SiH2Cl2(ads) → SiH2Cl(ads) + Cl(ads) on Si-terminated CoSi2(111), iPr-amd-precovered at 1.3 nm⁻², 1.49 nm² cell, iPr-amd: N,N'-diisopropylacetamidinate by r2SCAN+rVV10//rev-vdW-DF2 (remark: the same calculation in rev-vdW-DF2 missed its lab check on clean surfaces' barriers; the clean surface was searched harder than the layer; the clean surface's cell may differ in width) => coverage-induced shift of the transition-state energy from its clean-surface value, both relative to the gas phase 0.07 eV
amorphous In2O3, O atom (bonded to 4 In; 2.91 Å from the defect) at interstitial H (charge -1; as H on metal; nearest metals In at 1.7 Å, In at 3.1 Å, In at 3.1 Å, In at 3.2 Å and In at 3.5 Å) by HSE06 on r2SCAN geometries (remark: such values missed their lab check; a learned potential made the glass; usually not the lowest form at this charge; includes a lasting rearrangement of the glass; the sign means little, as η is near 1) => ¹⁷O quadrupolar coupling constant C_Q -2.14 MHz